{"compound": "tetragonal Li2CaAu4", "space_group": "I4/mmm, #139", "method": "DFT (r2SCAN)", "density [g/cm³]": 10.77, "energy above competing phases [meV/atom]": 4, "cohesive energy [eV/atom]": 3.33, "states at Fermi level [per eV per atom]": 0.26}
{"compound": "hexagonal CuO", "space_group": "P6422, #181", "method": "DFT (r2SCAN)", "largest atomic moment [μB]": 0.53, "magnetisation [T]": 0.00, "lead of parallel spins over the best other order [meV per magnetic atom]": -87.3, "experimental value": "CuO (phase not stated): ordered moment = 0.68 μB (for Cu, very low temperature)"}
{"compound": "orthorhombic LiSbS2", "space_group": "Pmm2, #25", "method": "DFT (r2SCAN)", "net moment [μB/atom]": 0.00}
{"compound": "monoclinic YBO3", "space_group": "Cm, #8", "system": "no spin", "method": "DFT (r2SCAN)", "computed band gap [eV]": 5.90}
{"compound": "monoclinic Na2Ni3RuO8", "space_group": "C2/m, #12", "method": "r2SCAN+U", "energy of formation [eV/atom]": -1.25}
{"compound": "trigonal LiZrNF2", "space_group": "P3m1, #156", "method": "hybrid DFT (HSE06)", "computed least direct gap [eV]": 4.93}
{"compound": "paraelectric BaAl2O4", "method": "DFT (r2SCAN)", "bulk modulus [GPa]": 94}
{"compound": "monoclinic Li3B2O4F", "space_group": "C2/c, #15", "method": "DFT (PBEsol)", "net moment [μB/atom]": 0.00}